1T-MoS2 [P-3m1, trigonal] by non-SCC DFTB+LJ (tight binding) (remark: doubtful: it includes the strain energy of another functional's geometry) → energy relative to the R3m structure 362.9 meV/atom
ordered Cd0.5Zn0.5Se [P3m1, trigonal] by Stillinger-Weber (force field) → energy relative to the R3m structure 0.00 meV/atom
3C-SiC [F-43m] by GGA-PBE → energy relative to the R3m structure -0.20 meV/atom
ordered Si0.5Sn0.5 [P63/mmc, hexagonal] by PET-OMAD-S (machine-learned potential) → energy relative to the R3m structure 182.5 meV/atom